First-principles data

We ran r2SCAN+rVV10 on P63/mmc Ti2InN(0001) on Pcca BiGaO3(001) and found that its shortest distance across the interface is 1.95 Å and its interface dipole barrier is -0.06 eV.
We ran r2SCAN+rVV10 on the AuSn4 (010)/SiB3 (100) interface and found that its shortest distance across the interface is 2.30 Å and its interface dipole barrier is -0.72 eV.
When orthorhombic BaTiO3 (100) covered by TaN (11-20) [P-62m] is calculated with r2SCAN+rVV10 with HSE06 band edges (remark: this method failed a lab check: a barrier's change between two metals on one substrate), the electron Schottky barrier is 0.65 eV and the hole Schottky barrier is 2.87 eV.
We ran r2SCAN+rVV10 with HSE06 band edges on TlInTe2 (211) grown on BaAu2O4 (101) and found that its valence band lineup (TlInTe2 measured from BaAu2O4) is 1.28 eV and its conduction band lineup (TlInTe2 measured from BaAu2O4) is -0.81 eV.
When ZnO (0001) covered by CaAg is calculated with r2SCAN, the interfacial energy σ is -2.47 J m⁻².
When HfNi2Si2 on Ge(001) is calculated with r2SCAN with HSE06 band edges (remark: this method failed its lab check), the electron Schottky barrier is 0.46 eV and the hole Schottky barrier is 0.20 eV.
We ran r2SCAN on 6H-SiC (0001) covered by Pt2Te3 and found that its interfacial energy σ is 0.72 J m⁻².
When Si (110) covered by V3Ir is calculated with r2SCAN, the interfacial energy σ is 0.84 J m⁻².
When CaMg2N2 (0001) grown on Ba3P4 (100) is calculated with r2SCAN+rVV10 with HSE06 band edges, the valence band lineup (CaMg2N2 measured from Ba3P4) is -0.44 eV and the conduction band lineup (CaMg2N2 measured from Ba3P4) is 1.80 eV.
We ran r2SCAN on a BiTl gate on amorphous HfO2 (remark: a learned potential made the glass; this method failed a lab check: effective work function on HfO₂) and found that its effective work function is 3.951 eV.
We ran r2SCAN+rVV10 with HSE06 band edges on monolayer GaTe on Ag(111) (remark: this method failed a lab check: a barrier's change between two contacts, against spectra) and found that its electron Schottky barrier is 0.449 eV and its hole Schottky barrier is 1.673 eV.
We ran r2SCAN+rVV10 with HSE06 band edges on CuAu (101)/rock salt-structured NaCl (110) and found that its electron Schottky barrier is 3.05 eV.
When a GaN channel with an amorphous Zr0.9La0.1O1.67N0.19 dielectric is calculated with r2SCAN with hybrid band edges (remark: a learned potential made the glass; this method failed a lab check: barrier for electrons), the conduction band offset (Zr0.9La0.1O1.67N0.19 relative to GaN) is 1.246 eV.
When P-4m2 Ga2AsP(112) [zincblende (110)] on I-42d CuAlSe2(110), fit 2 is calculated with r2SCAN+rVV10 with HSE06 band edges (remark: not checked against measurements), the valence band lineup (Ga2AsP measured from CuAlSe2) is 0.50 eV and the conduction band lineup (Ga2AsP measured from CuAlSe2) is -0.05 eV.
We ran r2SCAN+rVV10 on the Sn (100)/cubic GeTe (110) interface and found that its shortest distance across the interface is 2.88 Å and its interface dipole barrier is -0.47 eV.
We ran r2SCAN+rVV10 with HSE06 band edges on SrTiO3 (100) covered by TbMg (100) (remark: this method failed a lab check: a barrier's change between two metals on one substrate; 4f levels left out) and found that its electron Schottky barrier is 0.10 eV and its hole Schottky barrier is 3.24 eV.
When 6H-SiC (0001) covered by Pt3Ga is calculated with r2SCAN with HSE06 band edges (remark: this method failed its lab check), the electron Schottky barrier is 1.74 eV and the hole Schottky barrier is 1.17 eV.
We ran r2SCAN+rVV10 on P63mc AlN(11-20) on P3221 SiO2(10-10) and found that its shortest distance across the interface is 1.74 Å.
When Fm-3m Fe3Si(111) on P-3m1 SrMg2Sb2(0001) is calculated with r2SCAN+rVV10 (remark: this method failed a lab check: work of separation), the separation work is 2.05 J m⁻².
When a GaN channel with an amorphous Al0.5B0.5O0.91N0.39 dielectric is calculated with r2SCAN with hybrid band edges (remark: a learned potential made the glass; this method failed a lab check: barrier for electrons), the conduction band offset (Al0.5B0.5O0.91N0.39 relative to GaN) is 3.331 eV.
We ran r2SCAN+rVV10 on I4/mcm W2B(101) on F-43m CdTe(110) (remark: this method failed a lab check: work of separation) and found that its separation work is 1.72 J m⁻².
We ran r2SCAN+rVV10 with HSE06 band edges on Ce (111)/B-type pentoxide-structured Ta2O5 (100) and found that its electron Schottky barrier is 0.24 eV.
We ran r2SCAN with HSE06 band edges on InGaAs2 (110) covered by PdIn (remark: this method failed a lab check: a barrier's change between two contacts on one III–V crystal; this method failed a lab check: a barrier's change between two nitrides or other such compounds on Si or Ge) and found that its electron Schottky barrier is 0.05 eV and its hole Schottky barrier is 0.47 eV.
When the InGaSb2 (100) [zincblende (110)]/InSb (110) interface is calculated with r2SCAN+rVV10, the separation work is 1.16 J m⁻², the minimum film–substrate interatomic distance is 2.67 Å and the interface dipole potential step is 0.11 eV.
We ran r2SCAN on β-Ga2O3 (100) covered by LaPd3 and found that its interfacial energy σ is -1.00 J m⁻².
We ran r2SCAN+rVV10 with HSE06 band edges on CdTe (110) grown on MoO3 (100) and found that its valence band lineup (CdTe measured from MoO3) is 3.00 eV and its conduction band lineup (CdTe measured from MoO3) is 1.09 eV.
When the c-BN (110)/Ni (110) interface is calculated with r2SCAN+rVV10 (remark: this method missed its lab check), the static dielectric constant ε⊥ of the film perpendicular to its plane is 7.13.
When C2/m CuAl(11-2) on R-3m RbSmSe2(10-14) is calculated with r2SCAN+rVV10 (remark: this method failed a lab check: work of separation), the separation work is 0.84 J m⁻².
When Si (001) covered by La5Si3, with interfacial Ge is calculated with r2SCAN, the interfacial energy σ is -0.02 J m⁻².
When P63/mmc VP(10-10) on P21/c Ba2Bi2O5(100) is calculated with r2SCAN+rVV10 (remark: this method failed a lab check: work of separation), the separation work is 0.93 J m⁻².
When a 4H-SiC channel with an amorphous La2Sr2O5 dielectric is calculated with r2SCAN with hybrid band edges (remark: a learned potential made the glass), the valence band offset (hole barrier) is 1.511 eV.
We ran r2SCAN+rVV10 on the Ta2Se (001)/CuTe (001) interface and found that its separation work is 0.40 J m⁻², its shortest distance across the interface is 3.43 Å and its contact potential difference V_CPD is -0.97 eV.